Within DFT (r2SCAN), a calcium atom occupying a hafnium lattice site in monoclinic hafnia in P2$_1$/c (charge -2) is found to have a QTAIM charge of a single Hf atom 3.5 Å away from the defect centre of 2.64 e and a QTAIM charge of a single O atom 3.6 Å away from the defect centre of -1.29 e.
Within collision-limit rate theory on CCSD(T)//ωB97X-D3(BJ), the gas-phase ligand exchange Ni(CH2CHCH2)Cp + AlCl3 → NiCpCl + Al(CH2CHCH2)Cl2 (remark: not checked against measurements; no saddle was found, and the real rate may be far lower; a large T1 diagnostic; needs a change of spin, so may be far slower) is found to have a log10 of the upper limit to the high-pressure rate constant (cm³ molecule⁻¹ s⁻¹) for the triplet pathway at 100 °C of -25.0, a log10 of the upper limit to the high-pressure rate constant (cm³ molecule⁻¹ s⁻¹) for the triplet pathway at 200 °C of -21.4, a log10 of the upper limit to the high-pressure rate constant (cm³ molecule⁻¹ s⁻¹) for the triplet pathway at 300 °C of -19.0 and a log10 of the upper limit to the high-pressure rate constant (cm³ molecule⁻¹ s⁻¹) for the triplet pathway at 400 °C of -17.4.
one Rh atom on free-standing monolayer h-BN with a single B vacancy, at 6% biaxial tension (at the transition state for passing through) was studied in r2SCAN+rVV10, where its out-of-plane distance from the center plane of the sheet equals 0.00 Å, its q$_{Bader}$(Rh) equals 0.85 e, its Hirshfeld-partitioned spin magnetization on Rh equals 0.00 μ_B, its total spin moment of the cell equals 0 μ_B, its shortest Rh-N distance equals 1.87 Å and its sheet deformation energy equals 0.27 eV.
Within r2SCAN+rVV10, a surface Ti atom (bonded to 5 N, and to O of the adsorbate; 0.1 Å below the adsorbate-free surface's top heavy atom) beside intact adsorbed EtCOOH on clean TiN(100) slab (coverage 0.86 per nm²) (remark: at best metastable, as a reacted form is lower) is found to have a smallest bond length d(Ti–N) of 2.09 Å, a longest Ti-N bond distance of 2.17 Å and a surface–adsorbate Ti–O bond length of 2.17 Å.
Within DFT (r2SCAN), an O atom (bonded to 2 Ga and 1 Zn; 3.27 Å from the defect) at an O vacancy (charge +2; the missing O was bonded to 1 In, 1 Ga and 1 Zn; nearest metals Zn at 1.7 Å, Ga at 2.0 Å, In at 2.3 Å, Ga at 2.6 Å and Ga at 2.8 Å) in In-Ga-Zn oxide (amorphous, 1:3:2 metal atomic ratio) (remark: such values missed their lab check; a learned potential made the glass) is found to have a C_Q (e²qQ/h) of ¹⁷O of 4.66 MHz and an asymmetry η$_Q$ of the quadrupole coupling tensor of 0.86.
lithium tantalate (LiTaO$_3$) in R3c (LiNbO3-type structure, in tension along [0001], other stresses relaxed) was studied in DFT (r2SCAN), where its relative change in volume ΔV/V$_0$ under 1% tensile strain equals 0.4 %, its relative change in volume ΔV/V$_0$ under 2.5% tensile strain equals 1.1 %, its relative change in volume ΔV/V$_0$ under 5% tensile strain equals 2.3 %, its relative change in volume ΔV/V$_0$ under 7.5% tensile strain equals 3.6 %, its relative change in volume ΔV/V$_0$ under 10% tensile strain equals 4.9 % and its relative change in volume ΔV/V$_0$ under 12.5% tensile strain equals 6.6 %.
Within optB88-vdW//rev-vdW-DF2, C2 adsorbed on Ru(0001) precovered with 11.8 F per nm² (1.02 nm² cell) (remark: the same calculation in rev-vdW-DF2 missed its lab check on clean surfaces; the layer rearranges into a higher form than its reference, and a lower one may exist) is found to have a formation energy with CH$_4$(g) and H$_2$(g) as reference states of 5.26 eV and a ΔE$_{ads}$ relative to the clean surface (positive = weaker adsorption) of 2.22 eV.
An iron atom occupying a tin lattice site in rutile stannic oxide (charge +1, spin 3/2, about D2h symmetry) was studied in r2SCAN on HSE06 geometries (remark: the ground state is unsure), where its combined contribution of all iron atoms to the net spin magnetisation equals 2.72 electrons, its combined contribution of all oxygen atoms to the net spin magnetisation equals 0.26 electrons and its combined contribution of all tin atoms to the net spin magnetisation equals 0.02 electrons.
Within LAK on r2SCAN geometries, an O atom (neighbours Ga at 1.88 Å (which has 4 O), Ga at 1.95 Å (6 O), In at 2.08 Å (5 O); H at 2.21 Å; 2.21 Å from the defect) at an O vacancy holding two H (charge +1; as two H on metals; the missing O was bonded to 1 In and 3 Ga; nearest metals Ga at 2.1 Å, Ga at 2.3 Å, In at 2.3 Å, Ga at 2.9 Å and In at 3.6 Å) in non-crystalline In-Ga oxide of metal composition In:Ga = 1:5 (remark: a learned potential made the glass; the structure isn't a minimum in HSE06; this form is never the stable one in HSE06) is found to have a spin-up minus spin-down s-electron count in the atomic PAW sphere of 0.004 electrons and an atomic p spin population (PAW sphere) of 0.100 electrons.
Within DFT (PBEsol), wurtzite GaN doped with 16.7% Nd on the cation sites (stress-free, one quasi-random Ga40Nd8N48 cell) (remark: not checked against measurements) is found to have an ε$_{11}$^S (static, ⊥ c) of 12.18 and a static dielectric constant parallel to c at constant strain, ε$_∥$^S of 14.10.
the aqueous conversion of [Ni(HO2)3(H2O)3]⁻ (octahedral, triplet, ligand bound by 3 O, protonated at O ×3) to [Ni(HO2)2(H2O2)(OH)(H2O)2]⁻ (octahedral, triplet, ligand bound by 2 O and 1 OH, protonated at O ×3 and coordinated O) (balanced by liquid water; ligand, in any protonation state: peroxide) was studied in PBE0-D3(BJ)/SMD//B3LYP-D4 with no outer waters (remark: not checked against measurements), where its standard Gibbs energy change (ΔG°, 25 °C) equals 1.1 kJ mol⁻¹.
Within PW6B95-D3(BJ)//ωB97X-D3(BJ), the product complex of the gas-phase protolysis Rh(EtCp)(CO)2 + HI → RhI(CO)2 + EtCpH (singlet; EtCpH: 1-ethylcyclopentadiene) (remark: not checked against measurements) is found to have a H − H(separated reactants) at 298 K of -49.8 kJ mol⁻¹.
a shorted capacitor of polar (Pca21) Hf0.5Zr0.5O2 (001) between Mo(001) electrodes (8 cation planes thick, ordered alloy, bcc Mo strained to fit the film, abrupt single-domain model, polarization counted from cubic fluorite) was studied in r2SCAN+rVV10 (remark: not checked against measurements), where its lower principal value of the electrode's lattice-mismatch strain when fitted to the film (positive if stretched) equals 1.4 % and its higher principal epitaxial strain of the electrode on the film (tensile positive) equals 5.6 %.
The band of the bend of OH bonded to Si (one mode per cell) at the reacting site after the step O-H* + InMe3 → O-InMe2* + CH4 on α-cristobalite SiO$_2$(101) surface with 4.9 single silanol groups per nm² (1.6 nm² cell) was studied in r2SCAN+rVV10 (remark: not checked against measurements; the product may have lower forms), where its out-of-plane IR intensity per cell equals 42 km/mol.
Within HSE06 ΔSCF on r2SCAN+rVV10 geometries, an I atom (in H2ISi; bonded to Si, and to Si of the surface) of reacted SiH2I2 (split into H2ISi (on Ge and Si) and I (on Si)) on bare Si0.5Ge0.5(100), with buckled dimers (p(2×2)) (coverage 0.82 per nm²) (remark: not checked against measurements; one random arrangement of the alloy; other products may be lower) is found to have an I 3d5/2 core-electron binding energy shift (ΔCEBE) relative to I bound to Si in an isolated SiH$_2$I$_2$ molecule of -0.98 eV.
An O atom (bonded to 2 In and 2 Zn; 2.83 Å from the defect) at an O vacancy holding one H (charge -1; as H on metal; the missing O was bonded to 1 In, 1 Ga and 2 Zn; nearest metals Zn at 1.9 Å, Zn at 1.9 Å, In at 2.5 Å, Ga at 2.9 Å and In at 3.4 Å) in In-Ga-Zn oxide (amorphous, 1:1:2 metal atomic ratio) was studied in LAK on r2SCAN geometries (remark: such values missed their lab check; a learned potential made the glass; it may ionize in a larger cell; metals trap two of the electrons, and in HSE06 such forms are almost never as stable as charge +1; includes a lasting rearrangement of the glass), where its C_Q (e²qQ/h) of ¹⁷O equals -1.56 MHz.